Simulation summary

formula  space group  case  functional  result
Sr2Sn  Pnma  -  HSE06+D3  calculated band gap 0.27 eV
Zr6NiSb2  P-62m  -  r2SCAN  volume 21.4 Å³ per atom
ordered LiMg0.5Hg0.5  F-43m  -  r2SCAN  volume 18.2 Å³ per atom
SrY2Si3O10  P-1  -  r2SCAN+rVV10  bulk modulus 88 GPa
Cu7Au  Fm-3m  -  r2SCAN  net magnetic moment 0.00 μB per atom
InAsSe  Cmcm  -  r2SCAN+rVV10  density 5.14 g/cm³; energy above competing phases 183 meV/atom; cohesive energy 3.07 eV/atom; states at Fermi level 0.18 per eV per atom
In5Bi2Te  I4/mcm  (211) surface  r2SCAN+rVV10  surface energy 0.44 J/m²
Zr3BiTe  P2_1/m  (001) surface  r2SCAN+rVV10  work function 3.69 eV
MgZn2Se3  Cc  Ag on Zn's site  the study of a defect (r2SCAN, against HSE06's band edges, with one trapped carrier's self-interaction removed)  defect's formation energy in mid-gap, under the growth that favours it 0.31 eV
β-cadmium diphosphide  P4_32_12  Fe_i center  r2SCAN  volume that one added Fe atom takes up 25.3 Å³; change of the cell's net moment with one Fe atom added 2 μB
Pd32B  Pm-3m  spin-restricted  r2SCAN+rVV10  density 11.84 g/cm³; cohesive energy 4.53 eV/atom; states at Fermi level 1.91 per eV per atom
lithium niobate  Pnma  -  r2SCAN  net magnetic moment 0.00 μB per atom